| Crystal | System | Functional | Remark | Free energy of adsorption with harmonic vibrational contributions at 200 °C and 10 Pa [eV] | Free energy of adsorption with harmonic vibrational contributions at 300 °C and 10 Pa [eV] | Free energy of adsorption with harmonic vibrational contributions at 400 °C and 10 Pa [eV] |
|---|---|---|---|---|---|---|
| Al(dmap)Cl2 adsorbed on Al-terminated NiAl(100) | dmap: 1-dimethylamino-2-propoxide | r2SCAN+rVV10//rev-vdW-DF2 | the same calculation in rev-vdW-DF2 missed its lab check on binding energies | -1.40 | -1.10 | -0.81 |